Nb2Mn2FeSi (Cmcm)
functional: DFT (r2SCAN)
mean energy of a set of vacancies: 2.71 eV

Cs2 Se4 Zn1 Zr1 (Fddd, orthorhombic)
functional: r2SCAN+rVV10
density: 4.36 g/cm³
energy above competing phases: 36 meV/atom
cohesive energy: 3.90 eV/atom